First-principles data

[HSE06] wurtzite AlN, complex of a substitutional silicon impurity at the aluminum site and a substitutional scandium impurity at the aluminum site, most stable geometry for each charge state (remark: not checked against measurements): ε(+/0) − Ev = 5.11 eV, ∂(ε(+1/0) − E_VBM)/∂P = 14 meV/GPa, pressure coefficient of EC − ε(+1/0) = 30 meV/GPa
[DD-r²SCAN] beta-Ga2O3 (C2/m, monoclinic), substitutional calcium impurity at the gallium site, Ga site surrounded by 6 O atoms averaging 2.00 Å away, m_tot(q = +1) = 2 μB, m_tot(q = 0) = 1 μB, q = 0 not in its ground-state configuration: ε(+/0) − Ev = 1.24 eV, Ec − ε(+/0) = 4.31 eV